Calculated properties

When NH2 adsorbed at Ru(0001) with 3.1 nm⁻² of pre-adsorbed Me-amd (1.59 nm² cell, Me-amd: N,N'-dimethylacetamidinate) is calculated with optB88-vdW//rev-vdW-DF2 (remark: the same calculation in rev-vdW-DF2 missed its lab check on clean surfaces; the clean surface's cell may differ in width), the change in adsorbate binding energy from the clean surface (positive = weakened, negative = strengthened) is 0.26 eV. When CoH(PF3)4 on Co/Si-terminated CoSi(100) with 20.5 preadsorbed Co atoms/nm² (simulation cell of 1.56 nm² in the surface plane) is calculated with optB88-vdW//rev-vdW-DF2 (remark: the same calculation in rev-vdW-DF2 missed its lab check on clean surfaces; it may split as it lands; it binds differently on the clean surface), the change in adsorbate binding energy from the clean surface (positive = weakened, negative = strengthened) is -0.09 eV.